DFT results

## PdSi [Pnma], MnP-type structure, axes b < a < c, in shear on (010) along [100], other stresses relaxed
DFT-PBEsol results
shear force per unit deformed area at 19.1% shear strain: 9.95 GPa
shear force per unit deformed area at 21% shear strain: 9.87 GPa
shear force per unit deformed area at 24.5% shear strain: 9.38 GPa

## Co [P63/mmc], in shear on (0001) along [1-100], other stresses relaxed
RPBE results
shear force per unit deformed area at 1.4% shear strain: 1.27 GPa
shear force per unit deformed area at 3.5% shear strain: 3.09 GPa
shear force per unit deformed area at 5.2% shear strain: 4.42 GPa
shear force per unit deformed area at 6.1% shear strain: 4.93 GPa
shear force per unit deformed area at 7% shear strain: 5.30 GPa
shear force per unit deformed area at 8.8% shear strain: 5.45 GPa

## SrF2 [Fm-3m], fluorite-type structure, in shear on (111) along [11-2], other stresses relaxed
DFT-PBEsol results
shear force per unit deformed area at 1.4% shear strain: 0.51 GPa
shear force per unit deformed area at 3.5% shear strain: 1.27 GPa
shear force per unit deformed area at 7% shear strain: 2.56 GPa
shear force per unit deformed area at 10.5% shear strain: 3.84 GPa
shear force per unit deformed area at 14% shear strain: 5.11 GPa
shear force per unit deformed area at 17.5% shear strain: 6.36 GPa

## rhombohedral Ga2O3 [R-3c, rhombohedral], corundum prototype, shear system (0001)[-1100], all other strains free to relax
DFT-r2SCAN results
remark: past the first instability in r2SCAN
shear force per unit deformed area at 17.5% shear strain: 12.3 GPa
shear force per unit deformed area at 21% shear strain: 13.3 GPa
shear force per unit deformed area at 22.8% shear strain: 13.1 GPa
shear force per unit deformed area at 24.5% shear strain: 12.7 GPa

## cubic NaCl [Fm-3m, cubic], shear plane (111), shear direction [11-2], remaining stresses zero
DFT-r2SCAN results
remark: past the first instability in r2SCAN
shear force per unit deformed area at 49% shear strain: 5.01 GPa

## tetragonal TaAl3 [I4/mmm, tetragonal], D022 structure, shear on (001) along [010] at a constant hydrostatic tension of 2 GPa, all other stress components relaxed, stress and strain measured from the hydrostatic state
RPBE results
shear force per unit deformed area at 1.4% shear strain: 1.32 GPa
shear force per unit deformed area at 3.5% shear strain: 3.26 GPa
shear force per unit deformed area at 7% shear strain: 6.33 GPa
shear force per unit deformed area at 10.5% shear strain: 9.03 GPa
shear force per unit deformed area at 14% shear strain: 11.2 GPa
shear force per unit deformed area at 17.5% shear strain: 12.7 GPa

## Pd [Fm-3m], in shear on (111) along [-1-12], other stresses relaxed
RPBE results
remark: past the first instability in r2SCAN
shear force per unit deformed area at 31.5% shear strain: 5.95 GPa

## TiB2 [P6/mmm], AlB2-type structure, in shear on (0001) along [1-100], other stresses relaxed
RPBE results
shear force per unit deformed area at 21% shear strain: 39.1 GPa
shear force per unit deformed area at 24.5% shear strain: 41.4 GPa
shear force per unit deformed area at 28% shear strain: 42.6 GPa
shear force per unit deformed area at 31.5% shear strain: 42.4 GPa
shear force per unit deformed area at 35% shear strain: 41.3 GPa

## hexagonal AuSn [P63/mmc, hexagonal], NiAs-type crystal, [1-100] shear loading on (0001), cell otherwise free to relax
RPBE results
shear force per unit deformed area at 1.4% shear strain: 0.32 GPa
shear force per unit deformed area at 3.5% shear strain: 0.77 GPa
shear force per unit deformed area at 7% shear strain: 1.42 GPa
shear force per unit deformed area at 10.5% shear strain: 1.93 GPa
shear force per unit deformed area at 12.2% shear strain: 2.08 GPa
shear force per unit deformed area at 13.1% shear strain: 2.11 GPa

## Cu6Sn5 [C2/c], η′-phase structure, axes b < c < a, β = 98°, in shear on (100) along [010], other stresses relaxed
DFT-PBEsol results
shear force per unit deformed area at 19.7% shear strain: 6.19 GPa
shear force per unit deformed area at 21% shear strain: 6.16 GPa
shear force per unit deformed area at 22.8% shear strain: 6.00 GPa
shear force per unit deformed area at 24.5% shear strain: 5.04 GPa

## cubic CuPd [Pm-3m, cubic], shear plane (110), shear direction [1-11], remaining stresses zero
RPBE results
remark: so low a stress is rough, and there may be a later peak; past the first instability in r2SCAN
shear force per unit deformed area at 7% shear strain: 0.98 GPa
shear force per unit deformed area at 8.8% shear strain: 1.04 GPa
shear force per unit deformed area at 9.6% shear strain: 1.06 GPa
shear force per unit deformed area at 10.5% shear strain: 1.04 GPa
shear force per unit deformed area at 11.4% shear strain: 1.03 GPa
shear force per unit deformed area at 12.2% shear strain: 0.90 GPa

## TiSi2 [P6222], C40 structure, in shear on (0001) along [-12-10], other stresses relaxed
DFT-PBEsol results
shear force per unit deformed area at 21% shear strain: 14.1 GPa
shear force per unit deformed area at 24.5% shear strain: 16.2 GPa

## cubic AlP [F-43m, cubic], shear plane (111), shear direction [1-10], remaining stresses zero
DFT-r2SCAN results
shear force per unit deformed area at 21% shear strain: 7.15 GPa
shear force per unit deformed area at 24.5% shear strain: 7.84 GPa
shear force per unit deformed area at 28% shear strain: 8.43 GPa
shear force per unit deformed area at 31.5% shear strain: 8.84 GPa
shear force per unit deformed area at 35% shear strain: 8.93 GPa
shear force per unit deformed area at 38.5% shear strain: 8.63 GPa

## Si [P63/mmc], hexagonal-diamond structure, in shear on (0001) along [2-1-10], other stresses relaxed
DFT-PBEsol results
shear force per unit deformed area at 21% shear strain: 7.48 GPa
shear force per unit deformed area at 23% shear strain: 7.59 GPa
shear force per unit deformed area at 24.5% shear strain: 7.52 GPa
shear force per unit deformed area at 26.2% shear strain: 7.32 GPa
shear force per unit deformed area at 28% shear strain: 7.02 GPa

## trigonal Ni2Al3 [P-3m1, trigonal], D5₁₃ lattice, sheared in [-12-10] on (0001) with the cell free to relax all other stresses
RPBE results
remark: the indices depend on the axes' setting, which may be turned 180° about c from the usual one
shear force per unit deformed area at 1.4% shear strain: 1.19 GPa
shear force per unit deformed area at 3.5% shear strain: 2.95 GPa
shear force per unit deformed area at 7% shear strain: 5.78 GPa
shear force per unit deformed area at 10.5% shear strain: 8.46 GPa
shear force per unit deformed area at 14% shear strain: 10.7 GPa
shear force per unit deformed area at 17.5% shear strain: 12.3 GPa

## cubic AlAs [F-43m, cubic], shear plane (111), shear direction [-1-12], remaining stresses zero
DFT-PBEsol results
remark: past the first instability in r2SCAN
shear force per unit deformed area at 31.5% shear strain: 9.46 GPa

## cubic GaAs [F-43m, cubic], shear plane (111), shear direction [1-10], remaining stresses zero
DFT-r2SCAN results
shear force per unit deformed area at 1.4% shear strain: 0.55 GPa
shear force per unit deformed area at 3.5% shear strain: 1.36 GPa
shear force per unit deformed area at 7% shear strain: 2.67 GPa
shear force per unit deformed area at 10.5% shear strain: 3.87 GPa
shear force per unit deformed area at 14% shear strain: 4.93 GPa
shear force per unit deformed area at 17.5% shear strain: 5.83 GPa